Simulation summary

| Formula | Symmetry | System | Method | Remark | Result |
|---|---|---|---|---|---|
| Cr$_2$NiAu | P4/mmm | - | PBEsol | - | calculated band gap 0.00 eV |
| Pb$_2$Hf$_2$ZrO$_8$ | C2/m | 20 GPa | PBEsol | doubtful | average electron effective mass 1.08 m_0 |